Calculated properties

Within RPBE//r2SCAN+rVV10, the reaction HCl(g) → Cl(surface) + 1/2 H2(g) on Ge(111), with one Cl on each top Ge atom, after adsorbing 6.4 Cl per nm² (1.25 nm² cell) (remark: r2SCAN+rVV10 missed its lab check on metals; a rebuilt layer, which a real surface needn't reach) is found to have a mean reaction energy (from zero up to this coverage) of -0.02 eV.
The reaction Br(g) → Br(surface) on bare 2×2-reconstructed Si(111) containing adatoms and rest atoms, following bromine adsorption to 1.3 × 10¹⁴ cm⁻² (surface unit cell of 1.53 nm²) was studied in rev-vdW-DF2//r2SCAN+rVV10 (remark: r2SCAN+rVV10 missed its lab check on metals), where its mean reaction energy (from zero up to this coverage) equals -3.42 eV.
Within RPBE//r2SCAN+rVV10, the reaction 1/2 F2(g) → F(surface) on F/Ru(10-10) with 4.4 F atoms nm⁻² adsorbed on the originally clean surface (surface unit cell of 0.92 nm²) (remark: r2SCAN+rVV10 missed its lab check; its electronic state is in doubt; r2SCAN+rVV10's magnetism here may be an artefact) is found to have a mean reaction energy (from zero up to this coverage) of -3.06 eV and a mean reaction energy (from 2.2 per nm² up to this coverage) of -3.04 eV.
Within RPBE//r2SCAN+rVV10, the reaction O(surface) + Cl2(g) → 2 Cl(surface) + 1/2 O2(g) on initially bare (110) surface of rutile GeO2 after exchanging 3.7 oxygen atoms per square nanometer for 2 chlorine atoms apiece (surface unit cell of 1.07 nm²) (remark: not checked against measurements; sensitive to the slab's thickness) is found to have a mean reaction energy (from zero up to this coverage) of 0.67 eV.
The reaction O(surface) + 2 HF(g) → 2 F(surface) + H2O(g) on initially bare SrO-terminated tetragonal SrTiO3(001) surface with 2 F in place of each of 0.8 O per nm² (surface unit cell of 1.21 nm²) was studied in r2SCAN+rVV10 (remark: not checked against measurements), where its mean reaction energy (from zero up to this coverage) equals -2.74 eV.
Within r2SCAN+rVV10, the reaction O(g) → O(surface) on O-covered ZrN(100) at a coverage of 28.6 O atoms/nm², starting from the clean surface (surface unit cell of 0.84 nm²) (remark: not checked against measurements; a rebuilt layer, which a real surface needn't reach; its electronic state is in doubt; the slab may be too thin) is found to have a mean reaction energy (from zero up to this coverage) of -6.21 eV.
Within r2SCAN+rVV10, the reaction H(surface) + HF(g) → F(surface) + H2(g) on F-for-H exchanged 4H-SiC(000-1) (1.0 per nm²) starting from one H on every top C (surface unit cell of 0.98 nm²) (remark: this method missed its lab check on metals; on the hexagonally stacked one of this polytype's two terraces) is found to have a mean reaction energy (from zero up to this coverage) of 1.38 eV.
Within r2SCAN+rVV10, the reaction 1/2 N2(g) → N(surface) on N/Ir(100) with 0.9 N atoms nm⁻² adsorbed on the originally clean surface (surface unit cell of 1.18 nm²) (remark: this method missed its lab check) is found to have a mean reaction energy (from zero up to this coverage) of -0.28 eV.
The reaction HCl(g) → HCl(surface, split or whole) on GaN(0001) with every outermost Ga singly capped (NH2:NH3 = 3:1), after adsorptive uptake of 3.8 HCl nm⁻² (surface unit cell of 1.05 nm²) was studied in HSE06//r2SCAN+rVV10 (remark: not checked against measurements; a rebuilt layer, which a real surface needn't reach; the polar slab has an unscreened field), where its mean reaction energy (from zero up to this coverage) equals -1.34 eV and its mean reaction energy (from 1.9 per nm² up to this coverage) equals -1.23 eV.
The reaction H(g) → H(surface) on H/Rh(100) with 20.9 H atoms nm⁻² adsorbed on the originally clean surface (surface unit cell of 1.15 nm²) was studied in RPBE//r2SCAN+rVV10 (remark: r2SCAN+rVV10 missed its lab check; r2SCAN+rVV10's magnetism here may be an artefact), where its mean reaction energy (from zero up to this coverage) equals -2.55 eV.
Within RPBE//r2SCAN+rVV10, the reaction O(g) → O(surface) on initially bare Si0.5Ge0.5(100), with buckled dimers (p(2×2)), after adsorbing 0.8 O per nm² (1.23 nm² cell) (remark: r2SCAN+rVV10 missed its lab check on metals; a rebuilt layer, which a real surface needn't reach; one random arrangement of the alloy) is found to have a mean reaction energy (from zero up to this coverage) of -6.10 eV.